Computed values

Formula & Symmetry & Case & Theory & Remark & Result & expt. \\
\hline
4H-germanium & - & - & r2SCAN+rVV10 & - & energy of formation 0.01 eV/atom & - \\
ReO(CN) & P3m1 & - & r2SCAN & - & energy of formation -0.05 eV/atom & - \\
LiDyS2 & P63mc & - & r2SCAN+rVV10 & 4f moments left out & net moment 0.00 μB/atom & - \\
Fe3O3(BO3) & P63/m & - & r2SCAN & - & density 4.41 g/cm³; energy above competing phases 15 meV/atom; cohesive energy 5.61 eV/atom & - \\
hexagonal Al3B5C & P-62m & - & PBE & - & bulk modulus 166 GPa & - \\
monoclinic Rb2CoI4 & P21/m & - & r2SCAN+U+rVV10 & - & density 4.15 g/cm³; energy above competing phases -32 meV/atom & density 4.02 g/cm³ (Sr2GeS4 type, single crystal, measured density) \\
monoclinic BaYb4O5 & C2/m & - & r2SCAN & - & energy of formation -3.05 eV/atom & - \\
β-magnesium antimonide & - & - & r2SCAN+rVV10 & - & energy of formation -0.49 eV/atom & Mg3Sb2 (P-3m1): formation enthalpy -68 kcal/mol, or -0.59 eV/atom \\
Na4LiI5 & Immm & - & r2SCAN+rVV10 & - & density 3.86 g/cm³; energy above competing phases 7 meV/atom; cohesive energy 2.79 eV/atom & - \\
triclinic Ca2MnSbO6 & P-1 & - & r2SCAN & - & bulk modulus 156 GPa & - \\
triclinic Cr2VO5 & P-1 & element: Cr & PBEsol+U+V & - & mean U by linear response 6.77 eV; mean V to the ligands by linear response 1.19 eV; d share of the valence-band top by PBEsol+U+V 29 % & - \\
rhombohedral Li6Tc4O17 & R-3 & - & r2SCAN & - & Bader charge of O -0.94 e & - \\
Li3MgCuN2 & Imma & - & HSE06 & - & energy of formation -0.36 eV/atom & - \\
cubic nickel trifluoride & Fm-3m & - & r2SCAN+U & - & density 3.71 g/cm³ & - \\
tetragonal BeC2O4 & I4/mcm & - & r2SCAN+rVV10 & - & shear modulus 17 GPa; Young's modulus 45 GPa & - \\
Cs3TaSnAs4 & Cmc21 & - & r2SCAN & - & density 4.57 g/cm³; energy above competing phases 54 meV/atom; cohesive energy 3.29 eV/atom & - \\
Ni4Be3H & I-4m2 & - & r2SCAN & - & density 6.65 g/cm³; energy above competing phases 15 meV/atom; cohesive energy 4.38 eV/atom; states at Fermi level 0.25 per eV per atom & - \\
tetragonal SmBiS & P4/nmm & - & r2SCAN+rVV10 & 4f moments left out & net moment 0.00 μB/atom & - \\
AlSeI & Pmn21 & - & r2SCAN & - & net moment 0.00 μB/atom & - \\
tetragonal Si2H6S & I41md & - & r2SCAN+D4 & - & energy of formation -0.11 eV/atom & - \\
Li7NH4 & I4/mmm & - & r2SCAN & - & net moment 0.00 μB/atom & - \\
orthorhombic GaCr2WO8 & Imm2 & - & the learned potential PET-OMATPES, at its own relaxed structure and not DFT's & - & volume in a learned potential, at its own relaxed structure 10.19 Å³ per atom; formation energy in a learned potential, at its own relaxed structures -2.233 eV per atom; energy above rivals in a learned potential, at its own relaxed structures 25 meV per atom & - \\
LiBa2NpO6 & Fm-3m & - & HSE06 with spin-orbit coupling & - & band gap with spin-orbit coupling in HSE06 2.61 eV; spin splitting at the valence edge in HSE06 0.000 meV; Rashba coefficient of the valence edge in HSE06 0.00 eV Å; spin splitting at the conduction edge in HSE06 0.000 meV; Rashba coefficient of the conduction edge in HSE06 0.00 eV Å; valley splitting of the valence edge in HSE06 0.000 meV & - \\
hexagonal VWN2 & P63/mmc & no spin & r2SCAN & - & density 11.56 g/cm³; cohesive energy 6.18 eV/atom; states at Fermi level 0.63 per eV per atom & - \\